Calculations on an ordered monolayer of the phosphonic acid C11H23O3P (R-PO(OH)2 → RPO3H* + ½ H2, R = undec-10-enyl) on unmodified copper (100) (Γ = 3.94 molecules nm⁻², 1/cell) with rev-vdW-DF2 (remark: not checked against measurements) yield a monolayer formation energy per molecule from the uncoated substrate and the vapor (negative values favorable) of -2.45 eV, a grafting energy per unit area from the vapour onto the ungrafted surface (negative = favourable) of -9.7 eV/nm² and a substrate workfunction (WF) before SAM deposition of 4.82 eV.